r2SCAN meta-GGA predicts that a-W$_{67}$Ni$_{33}$ (remark: a learned potential made the glass; some cells are partly ordered; not converged) has a Seebeck coefficient α (T = 300 K) of 0.1 uV/K.
r2SCAN meta-GGA predicts that amorphous W56N39Zr5 (remark: a learned potential made the glass; not converged) has a Seebeck coefficient α (T = 300 K) of -1.0 uV/K.